crystal; space group; system; method; remark; result; measured
CoNi3Si4 (cobalt nickel silicide); Pm, No. 6; -; DFT-PBEsol; -; "density 6.151 g/cm³; mean distance to the nearest neighbour 2.257 Å; lattice constant a 5.139 Å; lattice constant b 3.241 Å; lattice constant c 5.629 Å; β of the conventional cell 90.13 °"; -
CoPdF4 (cobalt palladium fluoride); Cmmm, No. 65; -; DFT-PBE; -; "density 5.069 g/cm³; mean distance to the nearest neighbour 2.040 Å; lattice constant a 6.982 Å; lattice constant b 7.031 Å; lattice constant c 3.221 Å; mean distance from the Pd site to its 6 nearest neighbours 2.221 Å"; -
Fe-Ga-Bi compound Fe6GaBi; P-6m2, No. 187; spins antiparallel between neighbouring (0001) planes; DFT-PBE; -; "density 9.435 g/cm³; mean distance to the nearest neighbour 2.530 Å"; -
TiNb5CN5; P4mm; -; DFT-PBEsol; -; "density 7.902 g/cm³; mean distance to the nearest neighbour 2.156 Å; lattice constant a 3.085 Å; lattice constant c 13.12 Å; mean distance from the Ti site to its 6 nearest neighbours 2.159 Å"; -
SrBaNb2O6; Fm-3m; -; DFT-PBE; -; "density 6.145 g/cm³; mean distance to the nearest neighbour 2.215 Å; lattice constant a 8.182 Å; mean distance from the Nb site to its 6 nearest neighbours 2.046 Å"; -
MoSTe; R3m, No. 160; -; r2SCAN+D3(BJ); -; "density 6.719 g/cm³; mean distance to the nearest neighbour 2.519 Å; lattice constant a 3.350 Å; lattice constant c 19.50 Å; mean distance from the Mo site to its 3 nearest neighbours 2.424 Å"; -
CoPt2NiSi4 (cobalt platinum nickel silicide); Pm, No. 6; -; DFT-r2SCAN; -; "density 9.626 g/cm³; mean distance to the nearest neighbour 2.319 Å; lattice constant a 5.278 Å; lattice constant b 3.455 Å; lattice constant c 5.866 Å; β of the conventional cell 90.51 °"; -
KLaNbRuO6; F-43m, No. 216; -; DFT-PBEsol; -; "density 6.339 g/cm³; mean distance to the nearest neighbour 2.131 Å; lattice constant a 7.886 Å; mean distance from the Nb site to its 6 nearest neighbours 1.966 Å"; -
FeCl2; Fm-3m; -; rev-vdW-DF2; not the ground state; "density 3.627 g/cm³; mean distance to the nearest neighbour 2.661 Å; lattice constant a 6.145 Å; shortest distance from Fe to another atom 2.661 Å"; FeCl2 (R-3m): density = 3.162 g/cm³ (298 K)
KMo3Te3 (potassium molybdenum telluride); P63/m, No. 176; -; DFT (LDA); -; "density 6.806 g/cm³; mean distance to the nearest neighbour 2.819 Å; lattice constant a 9.391 Å; lattice constant c 4.534 Å; mean distance from the Te site to its 4 nearest neighbours 2.823 Å"; a = 9.597 Å
Ta2CO; P-6m2, No. 187; -; DFT-PBE; -; "density 14.18 g/cm³; mean distance to the nearest neighbour 2.251 Å; lattice constant a 2.983 Å; lattice constant c 5.925 Å; mean distance from the Ta site to its 6 nearest neighbours 2.272 Å"; -
ordered Zr0.5Hf0.5O2; P4/mmm, No. 123; -; DFT-PBEsol; -; "density 8.637 g/cm³; mean distance to the nearest neighbour 2.180 Å; lattice constant a 3.566 Å; lattice constant c 5.044 Å; mean distance from the Hf site to its 8 nearest neighbours 2.178 Å"; -
Fe2CoMnB2 (iron cobalt manganese boride); Fmm2, No. 42; -; DFT (LDA); -; "density 8.273 g/cm³; mean distance to the nearest neighbour 2.083 Å; lattice constant a 4.043 Å; lattice constant b 7.022 Å; lattice constant c 6.991 Å; mean distance from the Mn site to its 15 nearest neighbours 2.420 Å"; -
MgSnSe2 (magnesium tin selenide); P4/nmm, No. 129; -; r2SCAN+rVV10; -; "density 4.331 g/cm³; mean distance to the nearest neighbour 2.710 Å; lattice constant a 5.153 Å; lattice constant c 8.692 Å; mean distance from the Se site to its 4 nearest neighbours 2.710 Å"; -
SnGe2O3; P4/mmm; -; DFT-r2SCAN; -; "density 6.326 g/cm³; mean distance to the nearest neighbour 2.142 Å; lattice constant a 3.014 Å; lattice constant c 18.03 Å; mean distance from the O site to its 6 nearest neighbours 2.407 Å"; -
InAgSn2O6 (indium silver tin oxide); I-42m, No. 121; -; DFT-r2SCAN; -; "density 7.470 g/cm³; mean distance to the nearest neighbour 2.115 Å; lattice constant a 5.557 Å; lattice constant c 8.007 Å; mean distance from the Sn site to its 6 nearest neighbours 2.055 Å"; -